Q: What does HSE06 with spin-orbit coupling where it matters, at 300 K give for ZnAuGaS3 (zinc gold gallium sulfide) [P1]?
A: The electron density-of-states effective mass (HSE06) is 0.29 m₀.

Task: estimate the r2SCAN result for BaCu2Sb2 (barium copper antimonide) [P4/nmm].
Answer: crystal density 7.14 g cm⁻³, energy relative to competing phases -9 meV per atom, atomisation energy per atom 3.53 eV/atom and electronic DOS g(EF) 0.32 per eV per atom